First-principles data

Crystal  Case  Functional  Remark  Hf 4f7/2 core-electron binding energy (CEBE) from the adsorbate-free substrate's vacuum level on a scale anchored to one measured line [eV]
bare monoclinic HfO2(-111)  surface Hf atom (bonded to 6 O, and to N of the adsorbate; 1.4 Å below the adsorbate-free surface's top heavy atom; one of 2 alike) beside intact adsorbed N2H4, coverage 0.76 per nm²  HSE06 ΔSCF on r2SCAN+rVV10 geometries  its lab check passed, but had no case like this; its calibration, in a metal, may not carry over; less sure for a transition metal in a compound  21.64